Computed values

DFT (PBEsol) run on cubic silicon diphosphide, (001) surface, 8.5 Å thin film finished: surface energy γ = 0.74 J/m²
DFT (PBE) run on Pd-Ag-Cu-In compound PdAgCuIn [#156] finished: B_0 = 97 GPa
DFT (PBE) run on TiNbGe4 (titanium niobium germanide) [#38], (010) surface, 5.6 Å thin film finished: density of states within about 0.2 eV of the Fermi energy = 0.804 states/eV per atom
DFT (PBE) run on rock salt scandium mononitride, (110) surface, 9.6 Å thin film finished: E_vac − E_CBM = 2.92 eV
vdW-DF-C09 run on InGaNSb [#156] (remark: doubtful) finished: mean Fermi speed = 3.914 10⁵ m/s
DFT (PBEsol) run on silver hydrogen fluoride (AgHF2) [#166], (11-20) surface, 3.7 Å thin film finished: extent of the slab's atomic coordinates along the surface normal = 1.937 Å, minimum atomic pair distance r_min = 1.145 Å
DFT (PBE) run on AgSe (silver selenide) [#216], Cd_Ag, 1 out of 16 finished: substitutional energy = -1.24 eV
DFT (PBEsol) run on nickel monogermanide (NiGe) [#59] (remark: doubtful: it includes the strain energy of another functional's geometry) finished: ΔH_f = -0.27 eV per atom